Computed values

According to r2SCAN + SOC, holes in Ag2BeGeS4 (I-4) has a Seebeck coefficient (1e+18 cm⁻³ doping, 600 K) of 793 uV/K, a Seebeck coefficient (1e+19 cm⁻³ doping, 600 K) of 595 uV/K, a Seebeck coefficient (1e+20 cm⁻³ doping, 600 K) of 396 uV/K and a Seebeck coefficient (1e+21 cm⁻³ doping, 600 K) of 200 uV/K.